Ag₂NiCl₆ (space group Pnnm, orthorhombic) | r2SCAN | AFM ordering temperature (T_N) 65 K | mean-field estimate of the ordering temperature 76 K | Curie–Weiss temperature -19 K | width of the magnon spectrum 27 meV
ZrCo₃Al₂ (space group P4/mmm, tetragonal) | r2SCAN | AFM ordering temperature (T_N) 308 K | mean-field estimate of the ordering temperature 427 K | width of the magnon spectrum 469 meV | maximum magnon propagation speed 100 km s⁻¹